Compound; Space group; Case; Theory; Result
Gd3SnC; Pm-3m; -; MACE-MPA-0 (machine-learned potential); volume 24 Å³ per atom
Al5Ga2Sb7; R3m, rhombohedral; under biaxial strain of -1% in the (0001) plane; GGA-PBEsol; mean electron mass 0.07 electron masses
C18H16N2O4; P-1, triclinic; under biaxial strain of -3% in the (100) plane; PBEsol0; calculated band gap 4.2 eV
CuAuSn; I4/mmm; +2.4% uniaxial strain along [100]; SevenNet-l3i5 (machine-learned potential); volume 19 Å³ per atom